First-principles data

When Co substituting for Ni (site 1 of 4) in NiFe in R3m (6.25% Co) is calculated with GGA-PBEsol, the lattice parameter along the a axis is 2.471 Å, the c lattice constant is 48.90 Å, the average distance from the dopant site to its 12 nearest neighbors is 2.479 Å and the relative change in volume per atom is -0.288 %.

When O substituting for C (site 4 of 6) in Ti2Ta2AlC3 in P3m1 (4.17% O) is calculated with TASK, the DOS within ~0.4 eV of EF is 0.274 states/eV per atom.

We ran HISS+SOC on a (100)-oriented Cd3S2Te surface in Imm2 (8.5 Å thick film) and found that its EA is 3.73 eV.

We ran DFT-LDA on a (11-20)-oriented CuO2Br surface in R-3m (4.7 Å thick film) and found that its DOS within ~0.2 eV of EF is 0.774 states/eV per atom and its largest atomic spin magnetic moment is 0.000 μB.